{"formula": "cristobalite-like germanium diselenide", "sg": "I-42d", "case": "Ni substitutional on Ge", "xc": "r2SCAN+rVV10", "number of singly occupied orbitals in the -1 charge state": 3, "number of singly occupied orbitals in the -2 charge state": 2, "m_loc(Ni), q = -1, PAW-sphere projection [Bohr magnetons]": 1.38, "m_loc(Ni), q = -2, PAW-sphere projection [Bohr magnetons]": 1.30}
{"formula": "Ga7AlAs8", "sg": "F-43m", "case": "Ba substitutional on Ga, ordered alloy, 24g site, 4 As neighbours at a mean 2.46 Å", "xc": "DFT-r2SCAN", "number of singly occupied orbitals in the +1 charge state": 0.0, "number of singly occupied orbitals in the 0 charge state": 1, "number of singly occupied orbitals in the -1 charge state": 0.0, "m_loc(Ba), q = 0, PAW-sphere projection [Bohr magnetons]": 0.04}
{"formula": "GaAl3P4", "sg": "P-43m", "case": "Ca substitutional on Al, ordered phase of the alloy", "xc": "DFT-r2SCAN", "number of singly occupied orbitals in the 0 charge state": 1, "number of singly occupied orbitals in the -1 charge state": 0.0}
{"formula": "InAl3As4", "sg": "P-43m", "case": "Ru substitutional on In, ordered phase of the alloy", "xc": "DFT-r2SCAN", "remark": "the spin is unsure", "number of singly occupied orbitals in the +1 charge state": 0.0, "number of singly occupied orbitals in the 0 charge state": 1, "number of singly occupied orbitals in the -1 charge state": 2, "number of singly occupied orbitals in the -2 charge state": 3, "m_loc(Ru), q = 0, PAW-sphere projection [Bohr magnetons]": 0.59, "m_loc(Ru), q = -1, PAW-sphere projection [Bohr magnetons]": 1.23}
{"formula": "YAG (YAG)", "case": "Ag interstitial", "xc": "DFT-r2SCAN", "remark": "the spin is unsure; a lower state may be missing; the guest may have taken a host atom's site", "number of singly occupied orbitals in the -1 charge state": 0.0}
{"formula": "GaAl7N8", "sg": "Cm", "case": "Ir substitutional on Ga, ordered phase of the alloy", "xc": "DFT-r2SCAN", "remark": "the spin is unsure", "number of singly occupied orbitals in the +2 charge state": 0.0, "number of singly occupied orbitals in the +1 charge state": 1, "number of singly occupied orbitals in the 0 charge state": 2, "number of singly occupied orbitals in the -1 charge state": 3, "number of singly occupied orbitals in the -2 charge state": 2, "number of singly occupied orbitals in the -3 charge state": 1}
{"formula": "monoclinic hafnium oxide", "case": "C interstitial", "xc": "DFT-r2SCAN", "remark": "the spin is unsure; a lower state may be missing", "number of singly occupied orbitals in the -2 charge state": 0.0}
{"formula": "In3AlAs4", "sg": "P-43m", "case": "Ca substitutional on In, ordered phase of the alloy", "xc": "r2SCAN+rVV10", "number of singly occupied orbitals in the 0 charge state": 1, "number of singly occupied orbitals in the -1 charge state": 0.0}
{"formula": "Zn4SeS3", "sg": "P-43m", "case": "Pd substitutional on Zn, ordered phase of the alloy", "xc": "DFT-r2SCAN", "remark": "the spin is unsure", "number of singly occupied orbitals in the 0 charge state": 2, "number of singly occupied orbitals in the -1 charge state": 1, "number of singly occupied orbitals in the -2 charge state": 0.0, "m_loc(Pd), q = 0, PAW-sphere projection [Bohr magnetons]": 0.95, "m_loc(Pd), q = -1, PAW-sphere projection [Bohr magnetons]": 0.57}
{"formula": "CuAu-I GaAlAs2", "case": "Ir substitutional on Ga, ordered phase of the alloy", "xc": "DFT-r2SCAN", "remark": "the spin is unsure", "number of singly occupied orbitals in the +2 charge state": 0.0, "number of singly occupied orbitals in the +1 charge state": 1, "m_loc(Ir), q = +1, PAW-sphere projection [Bohr magnetons]": 0.40}
{"formula": "ferroelectric lithium tantalate", "sg": "R3c", "case": "Be substitutional on Li", "xc": "DFT-r2SCAN", "number of singly occupied orbitals in the +1 charge state": 0.0, "number of singly occupied orbitals in the 0 charge state": 1}
{"formula": "t-zirconia", "case": "Fe substitutional on Zr", "xc": "DFT-r2SCAN", "number of singly occupied orbitals in the +1 charge state": 3, "number of singly occupied orbitals in the 0 charge state": 4, "number of singly occupied orbitals in the -1 charge state": 5, "number of singly occupied orbitals in the -2 charge state": 4, "m_loc(Fe), q = +1, PAW-sphere projection [Bohr magnetons]": 2.62, "m_loc(Fe), q = 0, PAW-sphere projection [Bohr magnetons]": 3.40}
{"formula": "zinc-blende boron nitride", "case": "Au substitutional on B", "xc": "DFT-r2SCAN", "remark": "the spin is unsure", "number of singly occupied orbitals in the +2 charge state": 2, "number of singly occupied orbitals in the +1 charge state": 3, "number of singly occupied orbitals in the 0 charge state": 2, "number of singly occupied orbitals in the -1 charge state": 1, "number of singly occupied orbitals in the -2 charge state": 0.0, "m_loc(Au), q = +2, PAW-sphere projection [Bohr magnetons]": 0.54}
{"formula": "galena (lead sulfide)", "sg": "Fm-3m", "case": "Mo interstitial", "xc": "r2SCAN+rVV10", "remark": "the spin is unsure; a lower state may be missing", "number of singly occupied orbitals in the +4 charge state": 2, "number of singly occupied orbitals in the +3 charge state": 3, "number of singly occupied orbitals in the +2 charge state": 4, "number of singly occupied orbitals in the +1 charge state": 5, "m_loc(Mo), q = +4, PAW-sphere projection [Bohr magnetons]": 1.49, "m_loc(Mo), q = +3, PAW-sphere projection [Bohr magnetons]": 2.06}
{"formula": "InAlP2", "sg": "P-4m2", "case": "Zn on In's site", "xc": "DFT-r2SCAN", "number of singly occupied orbitals in the 0 charge state": 1, "number of singly occupied orbitals in the -1 charge state": 0.0, "m_loc(Zn), q = 0, PAW-sphere projection [Bohr magnetons]": 0.03}
{"formula": "orthorhombic antimony trisulfide", "case": "Mo interstitial", "xc": "r2SCAN+rVV10", "remark": "the spin is unsure; a lower state may be missing", "number of singly occupied orbitals in the +6 charge state": 0.0, "number of singly occupied orbitals in the +4 charge state": 2, "number of singly occupied orbitals in the +3 charge state": 3, "number of singly occupied orbitals in the 0 charge state": 0.0, "number of singly occupied orbitals in the -1 charge state": 1, "number of singly occupied orbitals in the -3 charge state": 1}
{"formula": "cubic Sc2O3", "sg": "Ia-3", "case": "interstitial Ar", "xc": "DFT-r2SCAN", "remark": "the spin is unsure; a lower state may be missing", "number of singly occupied orbitals in the 0 charge state": 0.0, "number of singly occupied orbitals in the -1 charge state": 1, "m_loc(Ar), q = -1, PAW-sphere projection [Bohr magnetons]": 0.00}
{"formula": "rutile germanium dioxide", "sg": "P42/mnm", "case": "Be substitutional on Ge", "xc": "DFT-r2SCAN", "number of singly occupied orbitals in the 0 charge state": 0.0, "number of singly occupied orbitals in the -1 charge state": 1, "number of singly occupied orbitals in the -2 charge state": 0.0, "m_loc(Be), q = -1, PAW-sphere projection [Bohr magnetons]": -0.01}
{"formula": "silicon", "case": "substitutional Ni atom", "xc": "DFT-r2SCAN", "number of singly occupied orbitals in the +1 charge state": 1, "m_loc(Ni), q = +1, PAW-sphere projection [Bohr magnetons]": 0.31}
{"formula": "indium nitride", "case": "Mn interstitial", "xc": "DFT-r2SCAN", "remark": "a lower state may be missing", "number of singly occupied orbitals in the +3 charge state": 4, "number of singly occupied orbitals in the +2 charge state": 5, "m_loc(Mn), q = +3, PAW-sphere projection [Bohr magnetons]": 3.48, "m_loc(Mn), q = +2, PAW-sphere projection [Bohr magnetons]": 4.14}